[r2SCAN+rVV10//rev-vdW-DF2] the reaction CH3NCH2* → CH3NCH* + H* on Al/Ni-terminated NiAl(110) (remark: the same calculation in rev-vdW-DF2 missed its lab check): intrinsic activation energy of the surface step, from the adsorbed reactant = 0.25 eV, transition-state energy referenced to the vapor-phase reactant = -1.05 eV
[r2SCAN] H segregated at the Σ3 (112)[1-10] symmetric tilt grain boundary in fcc Ir, ground-state interstitial site, Γ = 1/0.72 atoms/nm² (remark: this method missed its lab check): solute binding energy relative to an interstitial site in bulk Ir, negative if bound = -0.71 eV
[r2SCAN+rVV10] hydroxylated m-ZrO2(001), OH_br density = 7.5 nm⁻² (br = bridging), reaction O-H* + O-Hf(NEtMe)3* → (O)2Hf(NEtMe)2* + HNEtMe (later ligand exchange; following O-H* + Hf(NEtMe)4 → O-Hf(NEtMe)3* + HNEtMe; the grafted Hf is bonded to two O and one OH of the surface), A = 1.07 nm² per surface cell: d(H–N) at the TS (bond formed) = 1.54 Å, R(O-H) in the transition-state geometry, bond broken = 1.09 Å, R(Hf-N) in the transition-state geometry, bond broken = 2.20 Å, lower bound on the size of the imaginary frequency along the reaction coordinate at the TS = 434 cm-1
[r2SCAN+rVV10//rev-vdW-DF2] Nb(CH3O)5 on the Si-terminated (10-12) surface of NbSi2 (remark: the same calculation in rev-vdW-DF2 missed its lab check): binding energy to the surface (negative if bound) = -2.87 eV, formation energy (reference phases: Nb(s), CH4(g), H2O(g), H2(g)) = 0.08 eV
[HSE06 + transition-state theory with r2SCAN prefactors] an O vacancy in amorphous In-Ga-Zn oxide (In:Ga:Zn = 1:1:4), 156-atom sample no. 4 (remark: a learned potential made the glass; not checked against measurements; the highest saddle's energy is only estimated): log10 of the defect diffusion coefficient in cm²/s for charge state +2 at 100 °C = -21.2, log10 of the defect diffusion coefficient in cm²/s for charge state +2 at 200 °C = -16.8, log10 of the defect diffusion coefficient in cm²/s for charge state +2 at 300 °C = -14.0, log10 of the defect diffusion coefficient in cm²/s for charge state +2 at 400 °C = -12.0
[r2SCAN with HSE06 band edges] corundum-type Ga2O3, Sc substituting for Ga (Sc(Ga)): single stable charge state of the dopant = 0.00 e
[r2SCAN] RuSi (space group Pm-3m, cubic), B(i) migration, highest-energy TS for 3D migration, B coordination: 3 Si + 2 Ru: shortest boron-silicon distance = 1.86 Å, shortest boron-ruthenium distance = 1.94 Å, distance between the B atom and the closest Si site of the perfect lattice = 1.43 Å, jump length λ of the boron atom = 2.06 Å
[HSE06-D3(BJ)//r2SCAN+rVV10] amorphous SiO2 with 4.1 OH per 100 Å² of surface, reaction O-H* + Ru(EtCp)(dmpd) → O-Ru(EtCp)* + Hdmpd (Ru(EtCp)(dmpd) = (2,4-dimethylpentadienyl)(ethylcyclopentadienyl)ruthenium), A = 1.45 nm² per cell (remark: r2SCAN+rVV10 missed its lab check on barriers; an approximate top, which may be no true saddle; one patch of a glass that a learned potential made; the slab has a lower form): surface reaction barrier starting from the adsorbed state = 0.78 eV, ETS relative to the separated reactants = -0.56 eV
[DLPNO-CCSD(T)/CBS//B3LYP-D4 plus ωB97M-V/SMD solvation] aq. reaction producing SiH2(OOH)(GeH3) + GeH4 from H2O2 + SiH2(GeH3)2, 1 M undissociated species in pure water, implicit solvent only (remark: checked against only a few measurements): ΔrG(25 °C) = -39.7 kJ/mol
[r2SCAN on HSE06 geometries] wurtzite GaN, Sb substituting for N (Sb(N)), charge +1, spin 1/2, about C1 symmetry, nucleus: Ga with 3 N at 1.93 Å and 1 Sb at 2.40 Å, 2.4 Å from the atom with the most spin (remark: the isotropic part lacks core polarization; in a test radical the isotropic part was over 25% off the all-electron value): A_iso(⁶⁹Ga) = -40.7 MHz, ⁶⁹Ga anisotropic hyperfine parameter b (A∥ = a + 2b) = -2.61 MHz
[r2SCAN] NiSi (space group Pnma, orthorhombic), vacancy-mediated Mo diffusion, Ni-substitutional, in a pair with V_Ni, axes chosen so that c > a > b, rich limits at Δμi = 0 or zero vacancy formation energy, whichever is reached first, without other compounds (remark: this method missed its lab check; diffusion in real samples may be far faster): activation energy of diffusion with equilibrium vacancies, Ni-rich = 3.97 eV, activation energy of diffusion with equilibrium vacancies, Si-rich = 3.02 eV
[r2SCAN ΔSCF] amorphous InGaO_x (In/Ga = 1/1), O atom (of a hydroxyl; neighbours In at 2.13 Å (which has 5 O), In at 2.26 Å (6 O), In at 2.56 Å (6 O); H at 0.979 Å; 0.98 Å from the defect) at interstitial H (charge -1; as a hydroxyl; nearest metals In at 2.7 Å, In at 2.7 Å, Ga at 2.9 Å, In at 3.0 Å and In at 3.0 Å) (remark: a learned potential made the glass; metals trap two of the electrons, and in HSE06 such forms are almost never as stable as charge +1; without the cell's charged background, about 0.2 eV higher per unit of positive charge): EB(O 1s) − ⟨EB(O 1s, defect-free film)⟩ = 1.05 eV